DFT results

[optB88-vdW] GaCuHf4 in P4/mcc, (101) facet, thickness t = 8.1 Å: density of states within about 0.2 eV of the Fermi energy = 0.983 states/eV per atom
[DFT (PBEsol)] AlTaB in Cmcm, (001) facet, thickness t = 6.2 Å: density of states within about 0.2 eV of the Fermi energy = 0.360 states/eV per atom
[HISS] Cu3Ni2Pt in P-6m2, (11-20) facet, thickness t = 7.7 Å: density of states within about 0.2 eV of the Fermi energy = 0.226 states/eV per atom, spin polarisation near the Fermi level = 13.23 %, maximum site-projected spin moment = 0.992 Bohr magnetons
[DFT-LDA] Ag3O4, (010)-oriented film, approx. thickness 9 Å, S instead of the outermost O: density of states within about 0.2 eV of the Fermi energy = 0.436 states/eV per atom
[HSE06 hybrid DFT] ordered Ba0.5Sr0.5 in I41/amd, (001) facet, thickness t = 9.6 Å: density of states within about 0.2 eV of the Fermi energy = 1.087 states/eV per atom
[DFT-LDA] NbGe in P213, (001) facet, thickness t = 10.2 Å: density of states within about 0.2 eV of the Fermi energy = 0.523 states/eV per atom
[DFT (PBEsol)] SrPtCuAl5 in Imm2, (010) surface, 18.2 Å film: density of states within about 0.2 eV of the Fermi energy = 0.310 states/eV per atom
[r2SCAN+SOC] CaPtAl2 in R3m, (11-20) surface, 10.8 Å film (remark: doubtful): density of states within about 0.2 eV of the Fermi energy = 0.399 states/eV per atom
[HSE06 hybrid DFT] La2GdO3, (10-10)-oriented film, thickness t ≈ 9 Å (ordered-cell indices), Lu substitution at the outermost La sites: density of states within about 0.2 eV of the Fermi energy = 0.172 states/eV per atom, spin polarisation near the Fermi level = -6.58 %, maximum site-projected spin moment = 7.014 Bohr magnetons
[DFT (PBEsol)] Al2AgTi in I-4m2, (100) facet, thickness t = 3.9 Å: density of states within about 0.2 eV of the Fermi energy = 1.315 states/eV per atom
[MVS] Ir2Ca3B in C2/c, (100) facet, thickness t = 13.4 Å: density of states within about 0.2 eV of the Fermi energy = 0.456 states/eV per atom
[HSE06 hybrid DFT] IrMo in P4/mmm, (110) facet, thickness t = 5.8 Å: density of states within about 0.2 eV of the Fermi energy = 0.812 states/eV per atom